Simulation summary

According to optPBE-vdW, RhPt$_2$Zn (I4/mmm, no. 139) has a density of states within about 0.2 eV of the Fermi level of 1.214 states/eV per atom, a mean Fermi velocity of 2.280 10⁵ m/s, a spin polarisation near the Fermi level of 4.10 % and a largest spin moment on one atom of 0.257 μB.
According to HISS, the (11$\bar{2}$0) facet of Ti$_4$AlC$_2$S (P$\bar{6}$m2, no. 187) (4.7 Å film) has a density of states within about 0.2 eV of the Fermi level of 0.447 states/eV per atom.
According to DFT-PBEsol, the (100) facet of PtSnTe (Pca2$_1$, no. 29) (9.7 Å film) has a density of states within about 0.2 eV of the Fermi level of 0.391 states/eV per atom.
According to DFT (r2SCAN), a (100) film of Pt3Ni (about 8 Å thick, with Co for the outermost Ni) has a density of states within about 0.2 eV of the Fermi level of 1.032 states/eV per atom, a spin polarisation near the Fermi level of -35.96 % and a largest spin moment on one atom of 2.275 μB.
According to hybrid DFT (HSE06), a thin film exposing the (100) face of CaPdAgSi$_2$ (about 10 Å thick, with Cu for the outermost Ag) has a density of states within about 0.2 eV of the Fermi level of 0.402 states/eV per atom.
At the SCAN+rVV10 level, the (001) facet of CaRhSn$_2$ (Cmcm, no. 63) (7.5 Å film) (remark: doubtful) shows a density of states within about 0.2 eV of the Fermi level of 0.452 states/eV per atom.
At the HISS+SOC level, the (110) facet of V$_2$WRh (P4/mmm, no. 123) (6.4 Å film) shows a density of states within about 0.2 eV of the Fermi level of 0.521 states/eV per atom.
At the DFT-PBEsol level, the (100) facet of MoAl$_4$ (I4/m, no. 87) (9.8 Å film) shows a density of states within about 0.2 eV of the Fermi level of 0.590 states/eV per atom.
At the r²SCAN+SOC level, the (311) facet of BaBi$_3$ (Pm$\bar{3}$m, no. 221) (6.1 Å film) shows a density of states within about 0.2 eV of the Fermi level of 0.418 states/eV per atom.
According to DFT (r2SCAN), a thin film exposing the (110) face of ErZn (about 7 Å thick, with La for the outermost Er) has a density of states within about 0.2 eV of the Fermi level of 1.000 states/eV per atom, a spin polarisation near the Fermi level of -18.27 % and a largest spin moment on one atom of 2.862 μB.
According to DFT-PBEsol, the (0001) facet of CrSi2-type TaGe$_2$ (4.5 Å film) has a density of states within about 0.2 eV of the Fermi level of 0.583 states/eV per atom.
According to DFT-PBEsol, the (11-20) surface of Ni2Cu4Al (R3m) (3.8 Å film) has a density of states within about 0.2 eV of the Fermi level of 0.828 states/eV per atom and a largest spin moment on one atom of 0.625 μB.
At the DFT-PBEsol level, the (101) facet of CdCoOS (P4/nmm, no. 129) (10.2 Å film) shows a density of states within about 0.2 eV of the Fermi level of 0.437 states/eV per atom, a spin polarisation near the Fermi level of -90.38 % and a largest spin moment on one atom of 2.461 μB.
According to AM05, the (110) facet of TiMnRhCo (F$\bar{4}$3m, no. 216) (8.4 Å film) (remark: doubtful) has a density of states within about 0.2 eV of the Fermi level of 0.704 states/eV per atom, a spin polarisation near the Fermi level of -1.92 % and a largest spin moment on one atom of 3.767 μB.
According to hybrid DFT (HSE06), the (10$\bar{1}$0) facet of YScPd (P$\bar{6}$2m, no. 189) (18.3 Å film) has a density of states within about 0.2 eV of the Fermi level of 0.818 states/eV per atom.
At the SOGGA level, the (101) facet of ScMn$_2$Ga$_4$ (I4/mmm, no. 139) (11.9 Å film) shows a density of states within about 0.2 eV of the Fermi level of 0.786 states/eV per atom, a spin polarisation near the Fermi level of -20.50 % and a largest spin moment on one atom of 3.445 μB.